Calculated properties

bilayer of GaSe-type Ga2SSe (Se-Ga-Ga-S from the bottom) on SnS2 in AbC BaaB stacking, sites lettered from the bottom, anions in capitals, strained to a common lattice; HSE06-D3(BJ) on r²SCAN+rVV10 geometries (remark: not checked against measurements); electrostatic potential of the top vacuum region relative to the bottom one: -209.3 mV
Ag diffusion along the coincidence interface of Cu(111) with Ta-terminated WC-type TaN(0001), matched at 4:3 surface cells, rotated by 30°, TaN strained by -0.6% and -0.6%; RPBE (remark: the same calculation in r2SCAN missed its lab check; an idealized interface); segregation energy relative to the most stable site in bulk Cu (negative = favourable): -0.10 eV
free-standing HfO<sub>2</sub> slab (parent phase: monoclinic P21/c, orientation: (001), cation layers: 6), 2×1 cell, bare, doped with 1 Zr for Hf per 53 Å² cell, dopants in the outermost cation layer; one-shot HSE06 on r²SCAN+rVV10 orbitals and geometries (remark: the same calculation in r2SCAN+rVV10 missed its lab check); segregation energy from the film's middle (negative if favorable): -0.133 eV per Zr
C-type Y<sub>2</sub>O<sub>3</sub>, Y-site Zn, on the Y site with 6 O neighbours at a mean 2.28 Å, net spin 1 μB at charge 0 and 0 μB at charge -1; DD-r²SCAN (remark: the same atoms are lower as another defect; the host also self-traps holes; from an extrapolated curve; such barriers missed their lab check, and real ones can be far lower); E<sub>b</sub>,p (classical, CC diagram, q = -1 before capture): 0.11 eV
Si<sub>4</sub>O<sub>5</sub>N<sub>2</sub> film on the Si(001) substrate, Si atom (bonded to 1 F at 1.58 Å, 2 O at 1.64 to 1.66 Å and 1 N at 1.76 Å; bonded to the added F; 2.4 Å into the amorphous Si4O5N2 from the interface) at an O vacancy with added F (charge -1; 2.1 Å into the amorphous Si4O5N2 from the interface) in a stack; DFT-HSE06 (remark: one small model of the interface); q<sub>IAO</sub>(Si) in the ground state: 1.79 e
romarchite (SnO), Na-H pair (Na<sub>Sn</sub>–H<sub>i</sub>), charge 0, C1 symmetry, local vibrational mode: the 2nd highest of 3, a bend or wag of H across its bond to O; RPBE at r²SCAN's lattice; harmonic wavenumber: 885 1/cm
an extra Zn atom in amorphous WSi2, relaxed from the largest voids, mean over sites; RPBE on r²SCAN geometries (remark: the same calculation in r2SCAN missed its lab check; a learned potential made the glass; some hops end in hardly any well; the glass settled further at some sites; other atoms move most in some hops; single hops understate the barrier to diffusion); E<sub>m</sub> of the easiest single hop: 0.92 eV; dissolution energy at the saddle point of the lowest-barrier hop, relative to bulk Zn: 1.20 eV
zinc-blende ZnSe [F-43m], Bi on Zn's site; DD-RSH-CAM (remark: spin-orbit coupling matters here, and is left out; a charge may not be stable; a lower state may be missing); charge-state transition level (+/2+) referenced to the VBM: 0.30 eV; charge-state transition level (+/2+) under the CBM: 2.78 eV
A-type La<sub>2</sub>O<sub>3</sub>, F-Si pair (F<sub>O</sub>–Si<sub>La</sub>), charge +1, spin 1/2, on the O site with 6 La at a mean 2.73 Å, about C1 symmetry, nucleus: La with 6 O at 2.33 to 2.83 Å and 1 F at 2.73 Å, with the most spin; DFT-HSE06 (remark: hardly checked against measurements for such a metal; this charge is never the stable one; the cell is far too small for this state; the orbital term is left out, and may be large; the isotropic part lacks core polarization); isotropic part of the ¹³⁹La hyperfine tensor: 65.9 MHz; b(¹³⁹La) (A∥ = a<sub>iso</sub> + 2b): 11.8 MHz
monoclinic HfO2 [P21/c], B on Hf's site, charge +3, B relaxed off the site, like an interstitial beside a vacancy; HSE06 (partly with r²SCAN force constants) + T-matrix (remark: not checked against measurements; the defect's scattering is probably a little low; a charged defect's resonance can depend on the cell's size; the host's anharmonic force constants fit less well than usual); frequency of the lowest phonon-scattering resonance, sharp or broad, determined from scattering phase shifts: 4.5 THz
reaction Rh(EtCp)(chd)* + O* → Rh(chd)* + cyclo[C(CH2CH3)(O)CHCHCHCH]* on Rh(111) precovered with 7.6 O per nm², 1.57 nm² cell, chd: 1,3-cyclohexadiene; r²SCAN+rVV10//rev-vdW-DF2 (remark: the same calculation in rev-vdW-DF2 missed its lab check on clean surfaces' barriers; the energy of spin polarization is rev-vdW-DF2's; the layer rearranges into a lower form than its reference; includes a transfer of charge that depends on the cell, and is probably overstated; the layer has a lower arrangement that the search missed; the layer rearranges into a higher form than its reference, and a lower one may exist; the search may have missed a lower arrangement of the layer; the path may rise further; only an estimate, as no saddle converged; the slab's lower magnetic state isn't used); reaction barrier referenced to the separately adsorbed reactants: 1.56 eV
adsorbed CH<sub>3</sub>CH → adsorbed CH<sub>2</sub>CH + adsorbed H on θ-CuAl<sub>2</sub>(101) with Al/Cu termination; optB88-vdW//rev-vdW-DF2 (remark: the same calculation in rev-vdW-DF2 missed its lab check); activation energy from the adsorbed reactant: 1.12 eV
silicon–hydrogen bond cleavage by the HF<sub>2</sub>⁻ ion in water for silicon modeled as a Si(SiH<sub>3</sub>)<sub>3</sub>-H cluster, 4 further explicit waters, etchant at 1 mol/L, associative path; PBE0-D3(BJ)/SMD//B3LYP-D4 (remark: this method missed its lab check); ΔG of the reactant complex vs. separated reactants (25 °C): 33.9 kJ mol⁻¹; free energy of activation from the separated reactants to the first transition state at 25 °C (Si–F bond formation with 2 hydrogen transfers): 70.6 kJ mol⁻¹; free energy of the adduct intermediate relative to the isolated reactants at 25 °C: 65.9 kJ mol⁻¹; ΔG(TS2, Si–H cleavage + H transfer) vs. separated reactants at 25 °C: 88.7 kJ mol⁻¹; ΔG of the product complex vs. separated reactants (25 °C): -7.8 kJ mol⁻¹
α-In<sub>2</sub>Se<sub>3</sub>-type monolayer of In<sub>2</sub>SSe<sub>2</sub> (S-In-Se-In-Se from the bottom), the polar form is the one with its fourfold metal below, uniform polarization reversal at fixed lattice, starting with the fourfold metal below and sixfold above, s is the path length over all atoms; r²SCAN+rVV10 (remark: not checked against measurements); change in electrostatic potential from the vacuum below to the vacuum above at s = 0.38 Å along the path: -1.25 V; change in electrostatic potential from the vacuum below to the vacuum above at s = 0.77 Å along the path: -1.16 V; change in electrostatic potential from the vacuum below to the vacuum above at s = 1.15 Å along the path: -1.01 V; change in electrostatic potential from the vacuum below to the vacuum above at s = 1.54 Å along the path: -0.77 V; change in electrostatic potential from the vacuum below to the vacuum above at s = 1.92 Å along the path: -0.45 V; change in electrostatic potential from the vacuum below to the vacuum above at s = 2.3 Å along the path: -0.10 V
F on N's site with added H near the interface of Si3N4 on the polar faces of GaN, 6.1 Å into the GaN from interface 1, the Ga face, (0001), of GaN against Si3N4; TASK (remark: one site in one model; the same calculation in HSE06 missed its lab check); trap energy E<sub>T</sub> − E<sub>V</sub> for the +3/+1 transition, with respect to the GaN valence band: 1.19 eV
interphase-boundary diffusion of La along coincidence-matched Rh(111)/Al-terminated α-Al<sub>2</sub>O<sub>3</sub>(0001), matched at 3:1 surface cells, rotated by 30°, Al2O3 strained by -2.2% and -2.2%; DFT-PBEsol (remark: the same calculation in r2SCAN missed its lab check; an idealized interface; the cell's two interfaces act on each other across the thin layer); energy barrier for migration along [-101] of the pair formed by La on a Rh site and a Rh vacancy: 2.67 eV; energy barrier for migration along [1-21] of the pair formed by La on a Rh site and a Rh vacancy: 2.67 eV
Ge, C-vacancy complex (C<sub>Ge</sub>–V<sub>Ge</sub>), at the measured lattice, charge -3, spin 1/2, about Cs symmetry, nucleus: Ge with 4 Ge at 2.45 Å, 6.43 Å from the atom with the most spin, mean of 3 alike; DFT-HSE06 (remark: the isotropic part lacks core polarization); ⁷³Ge Fermi contact hyperfine interaction: -1.90 MHz; ⁷³Ge dipolar hyperfine constant T (A∥ = a<sub>iso</sub> + 2T): -0.56 MHz
thermal ALD of TiN on N/Ti-terminated TiN(100) from Ti(CH3)2Cp2, then NH3, doses: 10 Pa for 2 s then 100 Pa for 10 s, with 5 s purges; a mean-field microkinetic model on r²SCAN+rVV10//rev-vdW-DF2 (worse than guessing on published processes) (remark: this model missed its lab check; the model lacks some of a nitride's states, so a lack of growth may be false; the model has no sink for the precursor's carbon, so any that stays limits growth; no growth of TiN, with solid C favoured; that may be false, as this functional puts deposition too far uphill); net growth per cycle (GPC) of N at 200 °C: 0.00 atoms/nm²; net growth per cycle (GPC) of Ti at 200 °C: 0.00 atoms/nm²
near-interface V_As plus F for Al<sub>2</sub>O<sub>3</sub> on Ga-terminated GaAs(001), 1.7 Å into the GaAs from interface 1, the upper cation-terminated (001) face of GaAs against Al2O3; DFT-r2SCAN (remark: one site in one model; the defect moves or rebonds away from this site; includes a wider rearrangement of the stack; a lower state of another sort isn't counted; its depth differs with its charge; not checked against measurements); E<sub>pass</sub> (vs. F<sub>2</sub> molecules, E<sub>F</sub> at GaAs midgap, exothermic if negative): -4.39 eV; ΔE<sub>r</sub> of passivation by HF releasing 1/2 H<sub>2</sub> (ΔE<sub>r</sub> < 0 exothermic), E<sub>F</sub> = midgap of GaAs: -1.57 eV
pristine GaAs(110), surface Ga atom (bonded to 3 As, and to O of the adsorbate; 0.5 Å below the adsorbate-free surface's top heavy atom) beside intact adsorbed HCOOH, coverage 0.74 per nm²; r²SCAN ΔSCF on r²SCAN+rVV10 geometries (remark: its lab check passed, but had no case like this); Ga 2p3/2 binding energy shift relative to the substrate peak: 0.22 eV; initial-state contribution to the Ga 2p3/2 core-level shift relative to the substrate peak: -0.17 eV; core-hole screening contribution to the Ga 2p3/2 BE shift relative to the substrate signal: 0.39 eV
4H-SiC, C-site S neighboring Si-site vanadium, 4H polytype, charge +2, spin 1/2, on the quasi-cubic site of C and the quasi-cubic site of Si, about Cs symmetry, nucleus: Si with 4 C at 1.86 to 1.93 Å, 2.67 Å from the atom with the most spin, mean of 2 alike; DFT-HSE06 (remark: the isotropic part lacks core polarization); ²⁹Si a<sub>iso</sub>: -29.2 MHz; ²⁹Si anisotropic hyperfine parameter b (with A∥ = a + 2b): -1.32 MHz
near-interface N dangling bond with two Si back bonds for Si<sub>3</sub>N<sub>4</sub> on polar-oriented Al<sub>0.25</sub>Ga<sub>0.75</sub>N, 4.8 Å into the amorphous Si3N4 from interface 2, the N face, (000-1), of Al0.25Ga0.75N against Si3N4, total charge 0, reaction: N-H + H′2 → N-H′ + HH′; HISS + transition-state theory with a kT/h prefactor (remark: one path at one site in one model; more than one step, with one saddle converged; HSE06 and r2SCAN have different tops; not checked against measurements); log10(k<sub>forward</sub> [s⁻¹]), ZPE included, at 125 °C: 0.7; log10(k<sub>forward</sub> [s⁻¹]), ZPE included, at 400 °C: 5.9; log10 of the ZPE-corrected reverse rate constant in s⁻¹ at 125 °C: 0.7; log10 of the ZPE-corrected reverse rate constant in s⁻¹ at 400 °C: 5.9
ZnGaInO<sub>4</sub> [#10], Hf-Li pair (Hf<sub>In</sub>–Li<sub>Zn</sub>), Ga and Zn ordered in rows, charge +1, spin 1/2, on the In site with 6 O at a mean 2.19 Å, about C1 symmetry, nucleus: Zn with 4 O at 1.93 to 1.98 Å, 2.52 Å from the atom with the most spin; PBEsol on HSE06 geometries; ⁶⁷Zn quadrupolar coupling constant C<sub>Q</sub>: -6.10 MHz; N↑ − N↓ in the atom's Voronoi cell: 0.025 electrons
a regular Ge-Ge bond with added 2 H near the interface of nitrided GeO2 on Ge(001), 1.1 Å into the Ge from interface 2; HISS (remark: one site in one model; not checked against measurements); total detachment energy of 2 H to free atoms at unchanged charge state 0: 3.93 eV; energy to remove 2 H atoms to the free-atom limit, Fermi level at the Ge midgap: 3.93 eV; energy gained on binding 2 isolated hydrogen atoms, Fermi level at the CBM of Ge: 3.93 eV
the reaction Sc(MeCp)3* → Sc(cyclo[C(CH2)CHCHCHCH])(MeCp)2* + H* on Al/Sc-terminated Al3Sc(111) precovered with 3.4 C2H5 per nm², 2.03 nm² cell; harmonic transition-state theory on RPBE//rev-vdW-DF2 (remark: the surface itself rearranges; the layer rearranges into a higher form than its reference, and a lower one may exist; may be too fast, as any rise to the separated fragments isn't counted; the reactant is unbound in this method, so this means little); log₁₀ of the forward rate constant k<sub>f</sub> (s⁻¹) at 200 °C: -1.0; log₁₀ of the forward rate constant k<sub>f</sub> (s⁻¹) at 300 °C: 1.3; log₁₀ of the forward rate constant k<sub>f</sub> (s⁻¹) at 400 °C: 2.9
the reaction HfCpNCl* → HfCpN* + Cl* on Hf/N-terminated HfN(100); r²SCAN+rVV10//rev-vdW-DF2 (remark: the same calculation in rev-vdW-DF2 missed its lab check); activation energy from the adsorbed reactant: 0.69 eV
BN [#216], B-site Ce, with the pure elements as reservoirs; r²SCAN with HSE06 band edges (remark: not converged with the cell's size; not checked against measurements); E<sub>form</sub> (E<sub>F</sub> at midgap): 12.24 eV; defect charge state q (E<sub>F</sub> at midgap): 1 e
amorphous indium gallium zinc oxide with an atomic ratio of In:Ga:Zn = 5:1:6, O atom (neighbours Ga at 1.95 Å (which has 4 O), Zn at 1.98 Å (4 O), In at 2.14 Å (5 O), In at 2.27 Å (6 O)), defect-free, quenched sample 6, 1 eV broadening, energy scale calibrated to ZnO's measured peak; r²SCAN with a full core hole (remark: such values missed their lab check; a learned potential made the glass); rising-edge energy at 0.25 Mb in the O K-edge absorption spectrum: 532.31 eV; center of mass of the O K-edge XAS spectrum between 528 and 548 eV: 538.36 eV; 1st peak energy in O K-XANES (of 4 peaks): 534.2 eV; E<sub>peak</sub> (O K-edge XAS, 2nd of 4 peaks): 536.8 eV; O K-edge absorption peak energy (3rd of 4 peaks): 538.6 eV; O K-edge XANES peak energy (peak 4 of 4): 543.1 eV
C-doped AlP (F-43m, 7.6×10²⁰ cm⁻³, 3.12% of P sites substituted), periodic array of neutral dopants, at the undoped r2SCAN lattice, no spin-orbit coupling; HSE06 on r²SCAN geometries (remark: this method missed its lab check); m*<sub>opt</sub> (holes): 0.621 m_e; unscreened plasma frequency: 1.30 eV
vapor-phase conversion of IrCl(CO)<sub>3</sub> and SiH<sub>2</sub>Cl<sub>2</sub> into IrH(CO)<sub>3</sub> and SiHCl<sub>3</sub> by exchange of ligands; PW6B95-D3(BJ)//ωB97X-D3(BJ) (remark: not checked against measurements); TS enthalpy at 298 K relative to separated reactants (singlet pathway, step 1 of 2): 20.2 kJ mol⁻¹
amorphous indium gallium zinc oxide with an atomic ratio of In:Ga:Zn = 3:1:1, O atom (bonded to 2 In and 1 Zn; 3.88 Å from the defect) at an O vacancy (charge +2; the missing O was bonded to 3 In and 1 Zn; nearest metals In at 2.2 Å, In at 2.4 Å, Zn at 2.7 Å, In at 2.7 Å and Zn at 2.9 Å); HSE06 on r²SCAN geometries (remark: such values missed their lab check; a learned potential made the glass); ¹⁷O quadrupolar coupling constant C_Q: 6.29 MHz
amorphous In-Ga-Zn oxide (In:Ga:Zn = 3:2:1), O atom (bonded to 3 In and 1 Ga; 3.38 Å from the defect) at an O vacancy holding one H (charge +1; as H on metal; the missing O was bonded to 1 In, 1 Ga and 1 Zn; nearest metals Ga at 1.8 Å, Zn at 1.9 Å, In at 2.3 Å, Ga at 3.2 Å and Ga at 3.5 Å); DFT-r2SCAN (remark: not checked against measurements; a learned potential made the glass; without the cell's charged background, about 0.2 eV higher per unit of positive charge; with the core hole its sign may differ); initial-state contribution to the O 1s binding energy shift from the average over O atoms in the defect-free film: 0.16 eV; initial-state ΔBE(O 1s) vs. the same atom without the defect: -0.09 eV